trigonal Hf$_{3}$TiAl$_{2}$C$_{2}$ [P$\bar{3}$m1], +1.5% biaxial strain in the (0001) plane by DFT-r2SCAN → out-of-plane strain ε$_{⊥}$ for the (0001) orientation -0.707 %
hexagonal InAlSn$_{4}$C$_{2}$ [P$\bar{6}$m2] by SevenNet-0 (machine-learned potential) → enthalpy of formation 0.73 eV per atom